First-principles data

According to HSE06 + spin-orbit coupling, Si1−xGex (x = 0.6875)/Si, pseudomorphic on Si0.5Ge0.5(001) has a conduction-band offset (second layer minus the first layer) of -0.557 eV, a valence-band offset (first layer minus the second layer) of 0.458 eV, a calculated E_g(first layer) of 0.892 eV and a calculated E_g(second layer) of 0.793 eV.

According to a dielectric-dependent hybrid + spin-orbit coupling, SrZrO3/LaAlxLu1−xO3 (x = 0.25), pseudomorphic on KTaO3(001) (remark: this method failed a lab check: barrier for electrons) has a conduction-band offset (second layer minus the first layer) of 1.527 eV.

According to a dielectric-dependent hybrid + spin-orbit coupling, KTaO3/BaxPb1−xTiO3 (x = 0.5), pseudomorphic on SrTiO3(001) (remark: this method failed a lab check: barrier for electrons) has a conduction-band offset (second layer minus the first layer) of -0.119 eV.

According to HSE06 + spin-orbit coupling, InxAl1−xP (x = 0.625)/GaAs, pseudomorphic on GaAs(001) has a conduction-band offset (second layer minus the first layer) of -0.282 eV, a valence-band offset (first layer minus the second layer) of -0.599 eV, a calculated E_g(first layer) of 2.185 eV and a calculated E_g(second layer) of 1.304 eV.

At the HSE06 + spin-orbit coupling level, GaAs1−xSbx (x = 0.5)/In0.5Al0.375Ga0.125As, pseudomorphic on InP(001) shows a conduction-band offset (second layer minus the first layer) of -0.116 eV, a valence-band offset (first layer minus the second layer) of 0.569 eV, a calculated E_g(first layer) of 0.741 eV and a calculated E_g(second layer) of 1.194 eV.

At the HSE06 + spin-orbit coupling level, CdS1−xTex (x = 0.75)/Hg0.3125Cd0.6875S0.5Te0.5, pseudomorphic on Zn0.4375Mg0.5625Te(110) shows a conduction-band offset (second layer minus the first layer) of -0.519 eV, a valence-band offset (first layer minus the second layer) of 0.109 eV, a calculated E_g(first layer) of 1.143 eV and a calculated E_g(second layer) of 0.733 eV.

At the a dielectric-dependent hybrid + spin-orbit coupling level, β-Al0.75Ga1.25O3/β-Al1.5In0.25Ga0.25O3 on β-Ga2O3(010) shows a conduction-band offset (second layer minus the first layer) of 0.198 eV, a calculated E_g(first layer) of 5.781 eV and a calculated E_g(second layer) of 6.176 eV.

At the HSE06 + spin-orbit coupling level, GaSb/Al0.5Ga0.5As0.5Sb0.5, pseudomorphic on GaSb(110) shows a conduction-band offset (second layer minus the first layer) of -0.189 eV, a valence-band offset (first layer minus the second layer) of 0.375 eV, a calculated E_g(first layer) of 0.593 eV and a calculated E_g(second layer) of 0.779 eV.

At the HSE06 + spin-orbit coupling level, In0.0625Ga0.9375N/Al0.5Ga0.5N on GaN(0001) shows a conduction-band offset (second layer minus the first layer) of 0.749 eV, a calculated E_g(first layer) of 2.962 eV and a calculated E_g(second layer) of 4.121 eV.

At the a dielectric-dependent hybrid + spin-orbit coupling level, β-In0.5Ga1.5O3/β-Al0.5In0.5GaO3 on β-In0.5Ga1.5O3(−201) shows a conduction-band offset (second layer minus the first layer) of 0.268 eV, a calculated E_g(first layer) of 4.421 eV and a calculated E_g(second layer) of 4.595 eV.

At the a dielectric-dependent hybrid + spin-orbit coupling level, PbHfO3/BaxPb1−xSnO3 (x = 0.5), pseudomorphic on PbHfO3(001) (remark: this method failed a lab check: barrier for electrons) shows a conduction-band offset (second layer minus the first layer) of -1.336 eV.

According to HSE06 + spin-orbit coupling, Si1−xGex (x = 0.8125)/Ge, pseudomorphic on Si0.75Ge0.25(110) has a conduction-band offset (second layer minus the first layer) of 0.036 eV, a valence-band offset (first layer minus the second layer) of -0.205 eV, a calculated E_g(first layer) of 0.601 eV and a calculated E_g(second layer) of 0.432 eV.

According to HSE06 + spin-orbit coupling, GaAs/In0.375Al0.625As0.125P0.875 on GaAs(001) has a conduction-band offset (second layer minus the first layer) of 0.085 eV, a valence-band offset (first layer minus the second layer) of 0.725 eV, a calculated E_g(first layer) of 1.304 eV and a calculated E_g(second layer) of 2.114 eV.

According to a dielectric-dependent hybrid + spin-orbit coupling, SrZrxGe1−xO3 (x = 0.25)/KxAg1−xTaO3 (x = 0.5), pseudomorphic on K0.5Ag0.5TaO3(001) (remark: this method failed a lab check: barrier for electrons) has a conduction-band offset (second layer minus the first layer) of -0.798 eV.

According to HSE06 + spin-orbit coupling, InP1−xSbx (x = 0.25)/CdS1−xSex (x = 0.375), pseudomorphic on CdS0.3125Se0.6875(110) (remark: this method failed a lab check: barrier for electrons) has a conduction-band offset (second layer minus the first layer) of -0.123 eV.

When the interface of Si with Ge is measured, the conduction band offset is 0.12 eV (Si's edge is the higher, 298 K, n-n heterojunction, Ge grown on cleaved Si, capacitance-voltage) and the valence band offset is 0.228 eV (in size, 298 K, n-Ge on p-Si heterojunction, capacitance-voltage). According to HSE06 + spin-orbit coupling, Si/Ge, pseudomorphic on Si0.75Ge0.25(001) has a conduction-band offset (second layer minus the first layer) of 0.548 eV, a valence-band offset (first layer minus the second layer) of -0.926 eV, a calculated E_g(first layer) of 0.961 eV and a calculated E_g(second layer) of 0.583 eV.

According to HSE06 + spin-orbit coupling, In0.3125Al0.0625Ga0.625Sb/In0.75Ga0.25As0.5Sb0.5, pseudomorphic on In0.5Al0.5Sb(001) (remark: a layer has next to no gap) has a conduction-band offset (second layer minus the first layer) of -0.437 eV, a valence-band offset (first layer minus the second layer) of 0.184 eV, a calculated E_g(first layer) of 0.184 eV and a calculated E_g(second layer) of -0.070 eV.

According to HSE06 + spin-orbit coupling, Si1−xSnx (x = 0.0625)/Si1−xGex (x = 0.75), pseudomorphic on Si0.25Ge0.75(001) has a conduction-band offset (second layer minus the first layer) of 0.555 eV, a valence-band offset (first layer minus the second layer) of -0.334 eV, a calculated E_g(first layer) of 0.704 eV and a calculated E_g(second layer) of 0.925 eV.

According to HSE06 + spin-orbit coupling, AlxGa1−xN (x = 0.5)/AlxGa1−xN (x = 0.6875), pseudomorphic on GaN(0001) has a conduction-band offset (second layer minus the first layer) of 0.252 eV, a calculated E_g(first layer) of 4.121 eV and a calculated E_g(second layer) of 4.447 eV.

At the a dielectric-dependent hybrid + spin-orbit coupling level, BiAlxSc1−xO3 (x = 0.25)/NaNbxSb1−xO3 (x = 0.5), pseudomorphic on SrTiO3(001) (remark: this method failed a lab check: barrier for electrons) shows a conduction-band offset (second layer minus the first layer) of -0.073 eV.

At the HSE06 + spin-orbit coupling level, Si0.4375Ge0.5625/Si0.65625Ge0.34375 on Si0.25Ge0.75(001) shows a conduction-band offset (second layer minus the first layer) of -0.211 eV, a valence-band offset (first layer minus the second layer) of 0.110 eV, a calculated E_g(first layer) of 0.855 eV and a calculated E_g(second layer) of 0.754 eV.

According to HSE06 + spin-orbit coupling, Ge/In0.1875Ga0.8125As0.0625P0.9375, pseudomorphic on Ge(110) (remark: this method failed a lab check: barrier for electrons) has a conduction-band offset (second layer minus the first layer) of 0.225 eV.

According to HSE06 + spin-orbit coupling, Si1−xSnx (x = 0.0625)/Si1−xGex (x = 0.375), pseudomorphic on Si(110) has a conduction-band offset (second layer minus the first layer) of 0.151 eV, a valence-band offset (first layer minus the second layer) of -0.135 eV, a calculated E_g(first layer) of 0.778 eV and a calculated E_g(second layer) of 0.795 eV.

According to HSE06 + spin-orbit coupling, In0.1875Al0.8125As0.8125P0.1875/GaAs, pseudomorphic on GaAs(001) has a conduction-band offset (second layer minus the first layer) of -0.117 eV, a valence-band offset (first layer minus the second layer) of -0.478 eV, a calculated E_g(first layer) of 1.899 eV and a calculated E_g(second layer) of 1.304 eV.

According to a dielectric-dependent hybrid + spin-orbit coupling, β-Al0.75In0.5Ga0.75O3/β-Al1.25In0.25Ga0.5O3, pseudomorphic on β-Ga2O3(−201) has a conduction-band offset (second layer minus the first layer) of 0.550 eV, a calculated E_g(first layer) of 4.969 eV and a calculated E_g(second layer) of 5.958 eV.

At the HSE06 + spin-orbit coupling level, MgTe/HgxMg1−xTe (x = 0.625), pseudomorphic on CdTe(001) shows a conduction-band offset (second layer minus the first layer) of -1.419 eV, a valence-band offset (first layer minus the second layer) of -0.748 eV, a calculated E_g(first layer) of 2.935 eV and a calculated E_g(second layer) of 0.767 eV.

According to HSE06 + spin-orbit coupling, Al0.5625Ga0.4375As/AlAs0.8125P0.1875 on GaAs(001) has a conduction-band offset (second layer minus the first layer) of -0.325 eV, a valence-band offset (first layer minus the second layer) of 0.329 eV, a calculated E_g(first layer) of 1.956 eV and a calculated E_g(second layer) of 1.959 eV.

At the HSE06 + spin-orbit coupling level, In0.1875Al0.0625Ga0.75As/Al0.0625Ga0.9375As0.75P0.25 on GaAs(001) shows a conduction-band offset (second layer minus the first layer) of 0.293 eV, a valence-band offset (first layer minus the second layer) of 0.153 eV, a calculated E_g(first layer) of 1.122 eV and a calculated E_g(second layer) of 1.568 eV.

According to HSE06 + spin-orbit coupling, GaP/Al0.375Ga0.625P on GaP(001) has a conduction-band offset (second layer minus the first layer) of -0.220 eV, a valence-band offset (first layer minus the second layer) of 0.217 eV, a calculated E_g(first layer) of 2.218 eV and a calculated E_g(second layer) of 2.215 eV.

At the HSE06 + spin-orbit coupling level, GaAs/Al0.25Ga0.75As0.875P0.125 on GaAs0.0625P0.9375(001) shows a conduction-band offset (second layer minus the first layer) of -0.069 eV, a valence-band offset (first layer minus the second layer) of 0.236 eV, a calculated E_g(first layer) of 1.478 eV and a calculated E_g(second layer) of 1.645 eV.

At the HSE06 + spin-orbit coupling level, ZnxCd1−xTe (x = 0.625)/Cd0.375Mg0.625Se0.5Te0.5, pseudomorphic on Zn0.5625Mg0.4375Te(001) shows a conduction-band offset (second layer minus the first layer) of -0.119 eV, a valence-band offset (first layer minus the second layer) of 0.691 eV, a calculated E_g(first layer) of 1.620 eV and a calculated E_g(second layer) of 2.192 eV.

According to HSE06 + spin-orbit coupling, ZnS/Zn0.25Mg0.75S on Zn0.6875Mg0.3125S(001) has a conduction-band offset (second layer minus the first layer) of 0.153 eV, a valence-band offset (first layer minus the second layer) of 0.732 eV, a calculated E_g(first layer) of 3.257 eV and a calculated E_g(second layer) of 4.143 eV.